We ran optB88-vdW on a neutral platinum vacancy (V_{Pt}) in MgPt₄PdSb in P4/mmm (28-atom supercell) and found that its density of states within about 0.4 eV of the Fermi level is 0.451 states/eV per atom.
We ran HSE06 on a (100)-oriented Au₉Sn surface in C2/m (slab thickness = 9.3 Å) (remark: doubtful) and found that its density of states within about 0.2 eV of the Fermi level is 0.255 states/eV per atom.
We ran HSE06 on a (010)-oriented Ga₂Ge₂O₇ surface in C2/m (slab thickness = 4.3 Å) and found that its calculated smallest direct gap is 3.781 eV.
When a (100)-oriented Na₂AgPO₄ surface in I4̄2m (slab thickness = 9.6 Å) is calculated with r2SCAN, the ionization potential is 4.95 eV.
When cadmium at the nickel position (Cd_{Ni}) in PdNiGe in P4/nmm (1 out of 8) is calculated with r2SCAN, the lattice constant a is 3.667 Å, the lattice constant c is 6.257 Å, the mean distance from the doped site to its 8 nearest neighbours is 2.619 Å and the change in volume per atom is 3.913 %.
When a neutral ruthenium vacancy (V_{Ru}) (site 2 of 2) in Ru₂CoNiAl₄ in P4/mmm (32-atom host supercell, chemical potentials taken from the elemental phases) is calculated with LDA (remark: doubtful: it includes the strain energy of another functional's geometry), the formation energy is 1.54 eV.
When LaRh₂CoGa₄ in R3̄m is calculated with WC (remark: doubtful: it includes the strain energy of another functional's geometry), the formation energy is -0.58 eV per atom.
When Ag₅Au₃Al₆ in Amm2 is calculated with r2SCAN, the density of states within about 0.4 eV of the Fermi level is 0.217 states/eV per atom.
When Sn substituting for Si in SrPt3Si2 in P6/mmm (1 in 12) is calculated with PBEsol, the substitution energy is 0.78 eV.
We ran SOGGA on nitrogen at the oxygen position (N_{O}) (site 4 of 5) in LiC₂H₃O₅ in P1 (1 out of 20) and found that its net spin moment of the cell is 1 μB and its largest spin moment on one atom is 0.277 μB.
We ran HSE06 on a (100)-oriented Y₅AsSb₄ surface in I4/mmm (slab thickness = 4.3 Å) (remark: doubtful: it includes the strain energy of another functional's geometry) and found that its surface energy is 0.94 J/m².
When ZrTa₂AlC₄ in P1 is calculated with PBEsol, the volume is 11.1 Å³ per atom.
We ran vdW-DF-cx on a (112̄0)-oriented TaWMo₂C₄ surface in P3m1 (slab thickness = 7.3 Å) (remark: doubtful: it includes the strain energy of another functional's geometry) and found that its surface energy is 3.84 J/m².
We ran PBEsol on nickel at the cobalt position (Ni_{Co}) (site 2 of 2) in TaMoCo₄Pt₂ in Amm2 (1 out of 16) (remark: doubtful: the cells may be in different spin or electronic states, so their differences needn't come from the stated change) and found that its lattice constant a is 4.205 Å, its lattice constant b is 5.382 Å, its lattice constant c is 8.961 Å, its mean distance from the doped site to its 12 nearest neighbours is 2.612 Å and its change in volume per atom is 0.287 %.
We ran optPBE-vdW on K₃NbSe₂Te₂ in Fmm2 and found that its calculated band gap is 1.31 eV.
When SrZnO2 in Cmcm is calculated with HSE06, the formation energy is -2.15 eV per atom.
We ran PBEsol on Rb₂CaZn₂Se₂S₂ in Cm and found that its shear modulus (Hill average) is 17.65 GPa, its Young's modulus (Hill average) is 44.08 GPa, its highest zone-centre vibration of the computed cell is 315.3 cm⁻¹, its energy of mixing from Rb2CaZn2Se4 and Rb2CaZn2S4 in the C2/m structure is 5.091 meV/atom, its Poisson's ratio (Hill average) is 0.249 and its longitudinal speed of sound in a polycrystal is 3.618 km/s.
When a neutral fluorine vacancy (V_{F}) in cerium fluorosulfide in P4/nmm (24-atom supercell) is calculated with PBEsol, the density of states within about 0.4 eV of the Fermi level is 2.418 states/eV per atom, the spin polarisation near the Fermi level is 83.31 %, the net spin moment of the cell is 8.054 μB and the largest spin moment on one atom is 0.861 μB.
When the (100) surface of FeRh2Pt in I-4m2 (3.8 Å film) is calculated with PBEsol, the density of states within about 0.2 eV of the Fermi level is 1.508 states/eV per atom, the spin polarisation near the Fermi level is -2.31 % and the largest spin moment on one atom is 3.042 μB.
When NiBiSe in P2₁3 is calculated with TM (remark: doubtful: it includes the strain energy of another functional's geometry), the formation energy is -0.27 eV per atom.
When Ba₃As₂S₈ in P3̄m1 is calculated with r2SCAN (remark: doubtful), the hole mass (harmonic mean over directions) is 0.777 m_e.
We ran PBEsol on a neutral tellurium vacancy (Vac_{Te}) (site 4 of 4) in Mo₂VReTe₈ in Imm2 (24-atom supercell) and found that its largest spin moment on one atom is 0.000 μB.
When ZrAu₂Al in Fm3̄m is calculated with r2SCAN, the volume is 18.1 Å³ per atom.
When indium at the aluminum position (In_{Al}) (site 2 of 3) in Ti₄TaAl₅ in P4/mmm (1 out of 20) is calculated with PBEsol, the substitution energy is 0.68 eV.
We ran PBEsol on MnNi₃Zn₂ in P3̄m1 and found that its volume is 11.5 Å³ per atom.
We ran HSE06 on SrTl₂SnCl₆ in R3 and found that its calculated widest gap near the Fermi level is 4.259 eV and its calculated gap between filled and empty levels is 4.259 eV.
When a (101̄0)-oriented MnCoGe surface in P6₃/mmc (slab thickness = 7.0 Å) is calculated with HSE06 (remark: doubtful), the work function is 4.70 eV.
When potassium polonide in Fm3̄m is calculated with PET-MAD-S 1.6 (machine-learned potential), the volume is 48.0 Å³ per atom.
We ran r²SCAN+SOC on PdTl2 in I4/mcm (remark: doubtful: it includes the strain energy of another functional's geometry) and found that its formation energy is -0.17 eV per atom.
We ran optB86b-vdW on bismuth at the selenium position (Bi_{Se}) (site 2 of 4) in a sheet of WMo₂Se₄Te₂ (1 out of 12) and found that its net spin moment of the cell is 0.955 μB and its largest spin moment on one atom is 0.247 μB.
When KLiCdO2 in C2/m is calculated with r2SCAN, the mean electron effective mass is 0.40 electron masses.
When a (111)-oriented Y₂Ni₆B surface in Fm3̄m (slab thickness = 13.4 Å) is calculated with HSE06 (remark: doubtful: it includes the strain energy of another functional's geometry), the surface energy is 1.32 J/m².